Computed values

β-CrRbCl3(100), 12.0 Å thick layer | GGA-PBEsol (remark: not the ground state) | ionization energy 3.24 eV
GaVO4 (C2/m), (001) surface, 6.2 Å film | optB88-vdW | ionization energy 7.16 eV
NiCr5S8(100) (P-1), 10.1 Å thick layer | HSE06 hybrid DFT (remark: not the ground state; doubtful) | ionization energy 5.49 eV
CuGdGe(11-20) (P63/mmc), 4.2 Å thick layer | r2SCAN meta-GGA | ionization energy 3.92 eV
In3AlAs4 (P3m1), (11-20) surface, 10.5 Å film | HISS | ionization energy 5.69 eV
PdNaKSe2(110) (Cmc21), 14.3 Å thick layer | GGA-PBEsol | ionization energy 3.74 eV
La2Se3(010) (P21/m), 10.6 Å thick layer | r2SCAN meta-GGA | ionization energy 5.76 eV
AlGa2PAs2(010) (Imm2), 11.9 Å thick layer | GGA-PBEsol | ionization energy 5.16 eV
LuLaO3(11-20) (P3m1), 5.6 Å thick layer | HSE06@PBE | ionization energy 5.32 eV
stannite-type HgCu2GeTe4(100), 6.1 Å thick layer | GGA-PBEsol | ionization energy 4.85 eV
LuSeO3F (P21/m), (100) surface, 8.5 Å film | r²SCAN+rVV10 | ionization energy 7.64 eV
AlGaBAs3(010) (Cm), 3.8 Å thick layer | sX-LDA | ionization energy 5.89 eV